Calculated properties

clean Ru(0001) surface, reaction AlMe3 → C3H8Al* + H* (by C-H scission; AlMe3 = trimethylaluminium) at a full inhibitor layer of butanethiol (bound by BuSH → C4H9S* + ½ H2; 5.7 per nm²), lateral cell area: 1.57 nm²
functional: r2SCAN+rVV10
remark: other bonds change too; the inhibitors move aside, over an unknown barrier
reacting C-H distance at the transition state: 1.70 Å
reacting H-Ru distance at the transition state: 2.86 Å
reacting C-Ru distance at the transition state: 2.06 Å

clean W(110) surface, reaction Zr(NMe2)4 → C8H23N4Zr* + H* (by C-H scission; Zr(NMe2)4 = tetrakis(dimethylamido)zirconium) at a full inhibitor layer of butanethiol (bound by BuSH → C4H9* + S* + ½ H2; 2.7 per nm²), less one molecule per cell,, lateral cell area: 1.48 nm²
functional: r2SCAN+rVV10
remark: other bonds change too
reacting C-H distance at the transition state: 1.47 Å
reacting H-W distance at the transition state: 1.84 Å
reacting C-W distance at the transition state: 2.45 Å